According to HSEsol, Ca2OF2 (space group Cmmm) has a calculated electronic band gap of 4.4 eV.
At the MACE-MPA-0 (machine-learned potential) level, Ti3Ag (space group Pm-3m, No. 221) shows a formation energy from the elements of 0.1 eV/atom.
According to PBE, orthorhombic FeS2 (+1.6% uniaxial strain along [001], other dimensions held) has an average nearest-neighbour interatomic distance of 2.231 Å, a minimum first-shell distance around S of 2.231 Å and a longest center-to-vertex distance in the S coordination polyhedron of 2.271 Å.
According to PBEsol, HfTiV2O8 (space group C222) (on the lattice of HfTiZr2O8) has an average nearest-neighbour interatomic distance of 2.010 Å and an avg. NN distance at the V site (6 neighbors) of 2.014 Å.
At the r²SCAN+rVV10 level, otavite (CdCO3) shows a calculated electronic band gap of 3.4 eV.
At the PBE level, InGa3O6 (space group Cm) (+4.5% biaxial strain in the (001) plane, other dimensions held) shows an average nearest-neighbour interatomic distance of 1.944 Å, a minimum first-shell distance around Ga of 1.858 Å and a longest center-to-vertex distance in the Ga coordination polyhedron of 2.287 Å.
According to PET-MAD-S 1.6 (machine-learned potential), SnS2 (space group Fd-3m, No. 227) (+2% uniaxial strain along [110]) has a V/N of 24 Å³/atom.
According to PET-MAD-S 1.6 (machine-learned potential), HfNb3Se8 (space group P-4m2, No. 115) (at 1 GPa) has a V/N of 22 Å³/atom.
According to PBE0, ScIn2AlN4 (space group Pmm2, No. 25) has a calculated electronic band gap of 2.6 eV.
According to rev-vdW-DF2, ZnCu2WO4 (space group P4/mmm, No. 123) has a density of states N(E) averaged over approximately E_F ± 0.2 eV of 0.513 states/eV per atom.
At the MACE-MPA-0 (machine-learned potential) level, In5GaAlN7 (space group R3m, No. 160) (+2.4% biaxial strain in the (0001) plane) shows a V/N of 15 Å³/atom.
According to PBEsol, YSc2InN4 (space group P4mm) (-2.25% biaxial strain in the (001) plane, other dimensions held) has a strain energy of 19.37 meV atom⁻¹ and a mean in-plane stress σ_∥ (positive = tensile) of -11.54 GPa.
According to PBE+D3(BJ), Hg3AsSe4I (space group P63mc, No. 186) (+1.12% shear strain between [1-100] and [11-20]) has a strain energy of 0.210 meV atom⁻¹ and a shear stress of 0.215 GPa.
At the PBEsol level, Al3Ta3N8 (space group Pm) (+1.5% biaxial strain in the (001) plane, other dimensions held) (remark: doubtful) shows an electron band mass of 1.06 mₑ.
According to MACE-MPA-0 (machine-learned potential), Hf4CrN5 (space group I4/m) has a Hill shear modulus of 106.5 GPa, a VRH-averaged elastic modulus E of 277.4 GPa, an elastic constant C11 of 383.6 GPa, an elastic constant C12 of 167.0 GPa, an elastic constant C13 of 144.2 GPa and an elastic constant C33 of 419.9 GPa.
According to PBEsol, AgBiOTe (space group P4/nmm, No. 129) has a V/N of 20 Å³/atom.
At the PBE level, Zr9V4Co (space group P63/mmc, No. 194) shows a length of lattice vector a of 8.847 Å and a lattice parameter c of 8.045 Å.
At the HSE03 level, CoNiTi2O6 (space group R3, No. 146) (remark: not the ground state) shows a calculated electronic band gap of 3.3 eV.
At the PBE+U level, Sr2CrGaO5 (space group Ima2) shows a length of lattice vector a of 15.18 Å, a cell length b of 5.834 Å and a lattice parameter c of 5.605 Å.
At the HSE06@PBE level, Mg3CdZn2Se6 (space group P3m1, No. 156) (+1.12% shear strain between [1-100] and [0001]) shows a calculated direct gap E_g,dir of 2.051 eV.
At the PBEsol level, ScBN2 (space group Cm, No. 8) shows a V/N of 9 Å³/atom.
At the PBE level, a two-dimensional crystal of BiSbSeTe2 (+1.5% biaxial strain in its plane) (remark: doubtful) shows an E_vac − E_CBM of 4.5 eV.
According to PBE, MoTaS2Se2 (space group P-6m2, No. 187) (on the lattice of MoReS2Se2) has a density of states at the Fermi energy of 0.469 states/eV per atom.
According to AM05, ordered MgS0.5Se0.5 (space group P-4m2, No. 115) has a calculated electronic band gap of 2.8 eV.